Computed values

According to PBEsol ΔSCF on r2SCAN+rVV10 geometries, a surface Ti atom (bonded to 6 O, and to O of the adsorbate; 1.4 Å below the adsorbate-free surface's top heavy atom) beside adsorbed atomic O on bare anatase TiO2(101) (coverage 0.86 per nm²) (remark: its calibration, in a metal, may not carry over; less sure for a transition metal in a compound) has a Ti 2p3/2 core ionization energy (relative to the vacuum level of the surface with no adsorbate, calibrated using one experimental peak) of 463.19 eV.